First-principles data

Cs3Ag2PbBr9 (P-3m1) was studied in r²SCAN+rVV10, where its density of states at the Fermi level equals 0.34 per eV per atom.

Within DFT (r2SCAN), BaLaAl (Cmcm, orthorhombic) is found to have a n(Ba 5p) per atom summed over filled states of 6.0, an EF-referenced center of mass of the occupied Ba 5p partial DOS of -14.64 eV, a n(La 5d) per atom summed over filled states of 2.3, an EF-referenced center of mass of the occupied La 5d partial DOS of -1.12 eV, a n(La 4f) per atom summed over filled states of 0.1 and an EF-referenced center of mass of the occupied La 4f partial DOS of -0.84 eV.

Within DFT (r2SCAN), La2Mn2Si2C (C2/m) is found to have an elastic constant C46 of 5.7 GPa.

MnIr3 (Pmmn, orthorhombic) was studied in DFT (r2SCAN), where its elastic constant C11 equals 474 GPa, its elastic constant C12 equals 176 GPa, its elastic constant C13 equals 184 GPa, its elastic constant C22 equals 481 GPa, its elastic constant C23 equals 164 GPa and its elastic constant C33 equals 512 GPa.